DFT results

| formula | space group | theory | result |
|---|---|---|---|
| HfTa3N4 | #221 | DFT (r2SCAN) | theoretical density 14.88 g/cc; energy above the convex hull of competing phases 309 meV/atom; E_coh per atom 7.36 eV atom⁻¹; N(EF) 0.38 per eV per atom |
| KAlTe2 | #140 | DFT (r2SCAN) | computed minimum vertical gap between the valence and conduction bands 2.22 eV |